Relaxed structures from a DFT study of Al on Sc's site in Sc2O3 (Ia-3)

They can include metastable forms, forms that only their symmetry keeps from distorting, and reference structures, such as a clean host or a free molecule. Many lattices were held, and may come from another functional. Learned potentials proposed many of the starting structures, and made any amorphous part.

A supercell with the defect (1 Al, 48 O and 31 Sc atoms, charge +1, net moment 1 μB), relaxed in r2SCAN:
80
Lattice="0 9.8337 0 0 0 -9.8337 -9.8337 0 0" pbc="T T T"
Sc -2.438 2.128 -9.793
Sc -7.398 2.791 -9.83
Sc -4.912 4.938 -9.827
Sc -4.924 9.803 -9.806
O -6.312 1.274 -8.899
O -3.524 3.638 -8.882
O -8.444 6.206 -8.897
O -1.408 8.54 -8.882
O -0.935 1.385 -8.561
O -3.967 6.335 -8.562
O -8.898 3.521 -8.546
O -6.21 3.972 -8.457
O -1.295 5.86 -8.461
O -5.853 8.439 -8.544
O -8.557 8.899 -8.458
O -3.627 0.934 -8.437
Sc -4.918 2.457 -7.724
Sc -9.832 7.37 -7.724
Sc -7.724 4.914 -7.38
Sc -2.8 4.917 -7.374
Sc -7.028 9.832 -7.368
Sc -2.111 9.831 -7.366
Sc -9.832 2.459 -7.023
Sc -4.911 7.374 -7.019
O -8.549 0.934 -6.302
O -1.293 3.968 -6.296
O -6.204 5.86 -6.316
O -3.625 8.899 -6.298
O -5.84 1.382 -6.195
O -3.968 3.501 -6.188
O -8.892 6.307 -6.208
O -0.935 8.442 -6.192
O -8.444 3.622 -5.862
O -3.524 6.205 -5.865
O -1.411 1.284 -5.847
O -6.288 8.55 -5.836
Sc -0.005 0.005 -4.91
Sc -7.379 2.102 -4.922
Sc -2.439 2.795 -4.886
Sc -9.828 4.916 -4.922
Sc -4.913 4.921 -4.931
Sc -7.376 7.027 -4.921
Sc -2.45 7.714 -4.93
Sc -4.906 9.809 -4.889
O -6.312 3.639 -3.983
O -1.381 6.208 -3.977
O -8.457 8.547 -3.978
O -3.402 1.201 -3.709
O -8.9 1.39 -3.623
O -0.941 3.536 -3.624
O -5.841 6.333 -3.637
O -3.901 8.474 -3.613
O -6.201 0.941 -3.534
O -3.627 3.977 -3.535
O -8.534 5.859 -3.525
O -1.324 8.91 -3.48
Sc -4.929 2.481 -2.859
Sc -9.833 7.369 -2.811
Al -2.685 9.697 -2.562
Sc -7.737 0.003 -2.458
Sc -7.031 4.928 -2.47
Sc -2.109 4.927 -2.46
Sc -0.044 2.445 -2.117
Sc -4.905 7.406 -2.138
O -1.502 0.888 -1.468
O -8.535 3.959 -1.404
O -3.625 5.911 -1.399
O -6.2 8.895 -1.384
O -5.831 3.489 -1.286
O -0.939 6.308 -1.292
O -8.899 8.438 -1.296
O -4.132 1.602 -1.169
O -3.431 8.722 -1.095
O -8.522 1.279 -0.94
O -1.385 3.619 -0.937
O -6.305 6.198 -0.95
Sc -9.827 4.917 -0.005
Sc -2.443 7.052 -0.019
Sc -7.383 7.722 -0.006
Sc -0.042 9.8 -0.017

A supercell with the defect (1 Al, 48 O and 31 Sc atoms, charge +1, net moment 1 μB), relaxed in HSE06:
80
Lattice="0 9.8337 0 0 0 -9.8337 -9.8337 0 0" pbc="T T T"
Sc -2.421 2.131 -9.784
Sc -4.913 4.934 -9.832
Sc -4.931 9.79 -9.794
O -6.308 1.272 -8.897
O -3.523 3.635 -8.88
O -8.444 6.205 -8.894
O -1.407 8.539 -8.878
O -0.933 1.383 -8.558
O -3.964 6.332 -8.562
O -8.892 3.523 -8.547
O -6.207 3.967 -8.46
O -1.293 5.863 -8.461
O -5.856 8.439 -8.541
O -8.556 8.895 -8.459
O -3.624 0.935 -8.445
Sc -4.916 2.456 -7.722
Sc -9.831 7.369 -7.723
Sc -7.721 4.913 -7.381
Sc -2.797 4.916 -7.375
Sc -7.029 9.831 -7.365
Sc -2.112 9.829 -7.365
Sc -9.829 2.462 -7.023
Sc -4.91 7.372 -7.019
O -8.548 0.937 -6.3
O -1.292 3.964 -6.293
O -6.202 5.863 -6.315
O -3.625 8.898 -6.293
O -5.841 1.378 -6.194
O -3.964 3.502 -6.188
O -8.888 6.303 -6.21
O -0.937 8.444 -6.193
O -1.409 1.285 -5.851
O -8.445 3.621 -5.866
O -3.523 6.205 -5.87
O -6.288 8.548 -5.839
Sc -0.004 0.005 -4.912
Sc -7.382 2.102 -4.924
Sc -2.437 2.794 -4.885
Sc -9.826 4.916 -4.921
Sc -4.912 4.924 -4.933
Sc -7.376 7.027 -4.92
Sc -2.45 7.711 -4.93
Sc -4.907 9.809 -4.886
O -6.312 3.642 -3.988
O -1.379 6.208 -3.974
O -8.46 8.546 -3.974
O -3.42 1.203 -3.696
O -8.9 1.388 -3.624
O -0.944 3.539 -3.624
O -5.844 6.33 -3.636
O -3.9 8.467 -3.617
O -6.207 0.946 -3.537
O -3.628 3.976 -3.541
O -8.533 5.862 -3.528
O -1.321 8.905 -3.484
Sc -4.942 2.495 -2.873
Sc -9.83 7.365 -2.81
Al -2.68 9.69 -2.568
Sc -7.739 0.003 -2.458
Sc -7.029 4.928 -2.464
Sc -2.109 4.928 -2.46
Sc -0.042 2.446 -2.119
Sc -4.905 7.405 -2.138
O -1.51 0.892 -1.461
O -8.537 3.956 -1.402
O -3.622 5.916 -1.397
O -6.202 8.895 -1.379
O -5.834 3.497 -1.293
O -0.94 6.303 -1.292
O -8.897 8.439 -1.296
O -4.149 1.623 -1.159
O -3.441 8.728 -1.095
O -6.301 6.202 -0.952
O -8.527 1.279 -0.944
O -1.382 3.618 -0.939
Sc -7.393 2.793 -0.002
Sc -9.824 4.916 -0.006
Sc -2.441 7.05 -0.017
Sc -7.385 7.719 -0.007
Sc -0.039 9.799 -0.016

A supercell with the defect (1 Al, 48 O and 31 Sc atoms, charge +1, net moment 1 μB), relaxed in PBEsol:
80
Lattice="0 9.8337 0 0 0 -9.8337 -9.8337 0 0" pbc="T T T"
Sc -2.465 2.113 -9.814
Sc -7.395 2.802 -9.828
Sc -4.915 4.938 -9.826
Sc -4.916 9.825 -9.832
O -6.31 1.282 -8.904
O -3.53 3.636 -8.886
O -8.448 6.209 -8.893
O -1.403 8.539 -8.876
O -0.944 1.384 -8.566
O -3.966 6.328 -8.558
O -8.895 3.526 -8.545
O -6.211 3.973 -8.455
O -1.294 5.861 -8.458
O -5.853 8.448 -8.545
O -8.555 8.9 -8.459
O -3.632 0.937 -8.441
Sc -4.92 2.459 -7.731
Sc 0.001 7.373 -7.726
Sc -7.02 0.001 -7.373
Sc -7.729 4.918 -7.378
Sc -2.808 4.919 -7.374
Sc -2.109 9.832 -7.369
Sc 0.001 2.461 -7.024
Sc -4.913 7.378 -7.016
O -8.551 0.939 -6.3
O -1.291 3.97 -6.295
O -6.205 5.864 -6.309
O -3.629 8.9 -6.294
O -5.845 1.383 -6.199
O -3.966 3.511 -6.192
O -8.891 6.307 -6.207
O -0.94 8.447 -6.188
O -1.408 1.289 -5.855
O -8.446 3.624 -5.862
O -3.528 6.208 -5.864
O -6.291 8.552 -5.839
Sc -0.011 0.009 -4.908
Sc -7.376 2.101 -4.92
Sc -2.441 2.807 -4.894
Sc -9.83 4.921 -4.922
Sc -4.915 4.918 -4.927
Sc -7.377 7.025 -4.919
Sc -2.459 7.727 -4.923
Sc -4.913 9.814 -4.896
O -6.308 3.638 -3.976
O -1.383 6.213 -3.972
O -8.466 8.55 -3.975
O -3.401 1.209 -3.763
O -8.895 1.391 -3.623
O -0.94 3.54 -3.625
O -5.843 6.327 -3.635
O -3.917 8.485 -3.608
O -6.198 0.947 -3.531
O -3.627 3.967 -3.531
O -8.536 5.866 -3.528
O -1.336 8.917 -3.477
Sc -4.915 2.466 -2.826
Sc -0.006 7.376 -2.812
Sc -7.741 0.001 -2.458
Sc -7.026 4.928 -2.472
Sc -2.104 4.926 -2.459
Al -2.718 9.725 -2.537
Sc -0.036 2.449 -2.113
Sc -4.905 7.4 -2.129
O -1.461 0.881 -1.473
O -8.538 3.96 -1.402
O -3.625 5.902 -1.395
O -6.201 8.89 -1.387
O -5.845 3.507 -1.288
O -0.94 6.302 -1.289
O -8.896 8.442 -1.294
O -4.056 1.505 -1.223
O -3.429 8.675 -1.079
O -6.304 6.2 -0.95
O -8.515 1.281 -0.941
O -1.386 3.614 -0.942
Sc -9.83 4.918 -0.001
Sc -2.444 7.044 -0.015
Sc -7.38 7.73 -0.003
Sc -0.037 9.804 -0.011

A supercell with the defect (1 Al, 48 O and 31 Sc atoms, charge +1, net moment 1 μB), relaxed in RPBE:
80
Lattice="0 9.8337 0 0 0 -9.8337 -9.8337 0 0" pbc="T T T"
Sc -2.459 2.119 -9.81
Sc -7.396 2.793 -9.828
Sc -4.914 4.939 -9.825
Sc -4.914 9.817 -9.828
O -6.321 1.274 -8.908
O -3.519 3.642 -8.889
O -8.436 6.204 -8.898
O -1.416 8.543 -8.88
O -0.937 1.393 -8.569
O -3.971 6.342 -8.565
O -8.9 3.515 -8.55
O -5.848 8.435 -8.55
O -3.635 0.931 -8.431
O -6.206 3.976 -8.445
O -1.29 5.857 -8.449
O -8.56 8.904 -8.449
Sc -4.92 2.458 -7.726
Sc 0 7.372 -7.722
Sc -7.026 0 -7.372
Sc -7.724 4.917 -7.379
Sc -2.801 4.919 -7.374
Sc -2.113 9.832 -7.368
Sc 0 2.46 -7.028
Sc -4.912 7.378 -7.02
O -8.556 0.934 -6.31
O -1.288 3.974 -6.305
O -6.2 5.859 -6.322
O -3.632 8.905 -6.302
O -5.839 1.393 -6.192
O -3.971 3.496 -6.185
O -8.895 6.317 -6.203
O -0.934 8.436 -6.184
O -8.435 3.628 -5.858
O -3.516 6.203 -5.86
O -1.421 1.283 -5.849
O -6.3 8.557 -5.834
Sc -0.011 0.009 -4.907
Sc -7.377 2.104 -4.92
Sc -2.442 2.8 -4.891
Sc -9.83 4.919 -4.923
Sc -4.914 4.919 -4.928
Sc -7.377 7.031 -4.92
Sc -2.456 7.722 -4.923
Sc -4.909 9.817 -4.893
O -6.319 3.642 -3.981
O -1.393 6.208 -3.978
O -8.454 8.554 -3.98
O -3.388 1.204 -3.753
O -8.901 1.401 -3.626
O -0.935 3.53 -3.629
O -5.837 6.34 -3.641
O -3.916 8.479 -3.609
O -6.194 0.941 -3.522
O -3.631 3.974 -3.522
O -8.539 5.861 -3.518
O -1.33 8.919 -3.467
Sc -4.917 2.468 -2.832
Sc -0.006 7.375 -2.809
Sc -7.736 0.002 -2.457
Sc -7.032 4.929 -2.472
Sc -2.109 4.926 -2.459
Al -2.708 9.721 -2.54
Sc -0.04 2.446 -2.116
Sc -4.905 7.402 -2.136
O -1.465 0.881 -1.481
O -8.54 3.962 -1.414
O -3.63 5.9 -1.407
O -6.196 8.895 -1.396
O -5.837 3.491 -1.282
O -0.935 6.313 -1.286
O -8.901 8.432 -1.291
O -4.073 1.527 -1.212
O -3.415 8.691 -1.081
O -8.508 1.276 -0.936
O -1.396 3.62 -0.937
O -6.315 6.195 -0.946
Sc -9.829 4.918 -0.002
Sc -2.446 7.052 -0.019
Sc -7.381 7.725 -0.003
Sc -0.041 9.803 -0.015
